Calculated properties

Crystal & Space group & Case & Method & Remark & Result & expt. \\
\hline
Pt$_2$SiY & Pnma & Si-site Ge, on 1 of 8 sublattice sites & DFT-LDA & - & electronic DOS in a window of about ±0.4 eV centered on the Fermi energy 0.376 states/eV per atom & - \\
Al$_3$Ca$_2$Pt$_4$Si & P$\bar{4}$m2 & neutral Ca-on-Pt antisite defect (site 1 of 3), 30-atom supercell, elemental reference states & GGA-PBEsol & - & ΔE$_f$ 2.91 eV & - \\
O$_6$Ta$_2$V & P$\bar{3}$1m & neutral H interstitial, 27 atoms per supercell & TM & doubtful: the cell isn't fully relaxed & calculated HOMO-LUMO energy gap ΔE$_{HL}$ 0.110 eV & - \\
Pt3Si & Pnma & Ga substituting for Si, 1 in 8 & HSE03 & - & electronic DOS in a window of about ±0.4 eV centered on the Fermi energy 0.238 states/eV per atom & - \\
Pd$_2$PtSn$_2$ & Cmc2$_1$ & (100)-oriented surface, film thickness 6.5 Å & DFT-LDA & - & work function 4.74 eV & - \\
Ir$_3$NbY$_2$ & P6$_3$/mmc & - & HSE & - & electronic DOS in a window of about ±0.4 eV centered on the Fermi energy 0.523 states/eV per atom & - \\
Ti2WMoS8 & Imm2 & neutral W-on-Ti antisite, 24-atom cell, from the pure elements & HSE06+D3(BJ) & doubtful: it includes the strain energy of another functional's geometry & ΔE$_f$ 2.25 eV & - \\
TiNiAl2 & P3m1 & neutral O interstitial, 36-atom cell & r²SCAN & - & electronic DOS in a window of about ±0.4 eV centered on the Fermi energy 0.613 states/eV per atom & - \\
Al$_2$InN$_6$Sc$_3$ & Cm & neutral Al-on-Sc antisite defect (site 3 of 3), 36-atom supercell, elemental reference states & DFT-LDA & doubtful: it includes the strain energy of another functional's geometry & ΔE$_f$ 2.27 eV & - \\
AgCuIn$_2$Te$_4$ & I$\bar{4}$2m & - & GGA-PBEsol & - & volume per atom 31.2 Å³ per atom & - \\
Na3LiMn2Br4Cl4 & Pm & - & GGA-PBEsol & doubtful & conduction-band effective mass 2.04 m_e & - \\
CuTa & P4/nmm & (101)-oriented surface, film thickness 10.4 Å & HSE & doubtful: it includes the strain energy of another functional's geometry & surface energy per unit area 2.39 J/m2 & - \\
Ti5MoCo4 & P4/mmm & - & r²SCAN & - & electronic DOS in a window of about ±0.4 eV centered on the Fermi energy 1.015 states/eV per atom & - \\
In$_2$Te & C2/m & (001)-oriented surface, film thickness 12.4 Å & GGA-PBEsol & - & mean distance to the closest neighbouring atom 3.008 Å; separation of the film's two opposite outermost atomic planes 10.06 Å; shortest nearest-neighbor distance 2.881 Å & - \\
As$_4$NiPdSr$_2$ & Amm2 & - & r²SCAN & - & calculated band-gap energy 0.00 eV & - \\
ordered Hg$_{0.4}$Zn$_{0.6}$Se$_{0.8}$Te$_{0.2}$ & Cm & - & PET-OMAD-S (machine-learned potential) & - & volume per atom 26.0 Å³ per atom & - \\
ordered In$_{0.75}$Al$_{0.25}$N & Pc & N-site C (site 4 of 4), on 1 of 16 sublattice sites & PBEsol+D3(BJ) & - & cell spin magnetic moment 0.954 Bohr magnetons; largest local magnetic moment (spin contribution) 0.386 Bohr magnetons & - \\
FeCoPd2AsP & I212121 & - & HSE & - & formation energy from the elements -0.21 eV/atom & - \\
SrCaO2 & P4/mmm & (110) surface, 17.4 Å film & PET-MAD-S 1.6 (machine-learned potential) & - & surface energy per unit area 0.61 J/m2 & - \\
Hf$_4$IrZn$_3$ & Pmmm & neutral Hf vacancy (next to 8 Zn), 32 atoms per supercell & r²SCAN & - & electronic DOS in a window of about ±0.4 eV centered on the Fermi energy 0.498 states/eV per atom & - \\
NbTa$_3$V & C2/m & (010)-oriented surface, film thickness 4.5 Å & GGA-PBEsol & - & surface energy per unit area 2.53 J/m2 & - \\
lithium cadmium borate & P$\bar{1}$ & (110)-oriented surface, film thickness 8.8 Å & HSE & - & surface energy per unit area 0.95 J/m2 & - \\
HRhS2 & Pmn21 & - & r2SCAN+D3(BJ) & - & volume per atom 15.6 Å³ per atom & - \\
GeLaTi & P4/nmm & - & PBEsol+DMFT & - & max. long-lived d moment (PM state) 0.345 Bohr magnetons; maximum short-time (τ = 0) d-shell moment 1.654 Bohr magnetons; mass enhancement m*/m 1.206 & - \\
Co$_2$FeNi & R3m & Ni-site Ga, 11.1% Ga doping & optB88-vdW & - & electronic DOS in a window of about ±0.4 eV centered on the Fermi energy 1.165 states/eV per atom; spin polarization around the Fermi energy -39.52 %; cell spin magnetic moment 53.36 Bohr magnetons; largest local magnetic moment (spin contribution) 2.273 Bohr magnetons & - \\
silver metaborate & C2/m & - & WC & - & calculated largest energy gap near the Fermi level 1.704 eV; calculated HOMO-LUMO energy gap ΔE$_{HL}$ 1.704 eV & - \\
Ni$_2$Si$_2$TiW & P2$_1$/m & (010)-oriented surface, film thickness 3.6 Å & DFT-LDA & - & work function 4.82 eV & - \\
hexagonal tungsten monocarbide & P$\bar{6}$m2 & - & r²SCAN & - & lattice parameter a 2.917 Å; lattice constant c 2.840 Å; volumetric mass density 15.54 g cm⁻³; mean distance to the closest neighbouring atom 2.203 Å; average distance d$_{avg}$ from W to the 6 nearest atoms 2.203 Å & a = 2.906, c = 2.839 Å (δ-WC, hexagonal, 298 K), density = 15.7 g/cm³ (pore-free) \\
PbRb$_2$Te$_2$ & Ibam & neutral Pb vacancy, 30-atom supercell, elemental reference states & HSE & doubtful: it includes the strain energy of another functional's geometry & ΔE$_f$ 1.06 eV & - \\
AsNaRb$_2$ & P6$_3$/mmc & As-site Ge, on 1 of 8 sublattice sites & DD-RSH-CAM & doubtful: the cells may be in different spin or electronic states, so their differences needn't come from the stated change & calculated largest energy gap near the Fermi level 0.725 eV; calculated HOMO-LUMO energy gap ΔE$_{HL}$ 0.725 eV; largest local magnetic moment (spin contribution) 0.539 Bohr magnetons & - \\
FeInPd$_6$ & P4/mmm & In-site Zn, on 1 of 4 sublattice sites & r²SCAN & - & electronic DOS in a window of about ±0.4 eV centered on the Fermi energy 0.673 states/eV per atom; spin polarization around the Fermi energy -17.18 %; cell spin magnetic moment 18.45 Bohr magnetons; largest local magnetic moment (spin contribution) 3.586 Bohr magnetons & - \\
Cd$_3$STe$_2$ & Imm2 & neutral S vacancy, 30 atoms per supercell & r²SCAN & - & calculated largest energy gap near the Fermi level 1.442 eV; calculated HOMO-LUMO energy gap ΔE$_{HL}$ 1.442 eV & - \\